DFT results

We ran HSE06 on Ag$_{2}$NaInBr$_{4}$ in P2/m and found that its cell volume per atom is 28.3 Å³/atom.

When TiNbGa$_{2}$ in P4/mmm is calculated with r²SCAN, the cell volume per atom is 15.8 Å³/atom.